When rhombohedral yttrium gallium sulfide (YGaS2) in No. 160 is calculated with G₀W₀@r²SCAN, the calculated excess of the least direct gap over the band gap by G0W0, before the exciton is 1.01 eV. We ran G₀W₀@r²SCAN on triclinic PdNaPCl6 in No. 1 and found that its calculated excess of the least direct gap over the band gap by G0W0, before the exciton is 0.07 eV.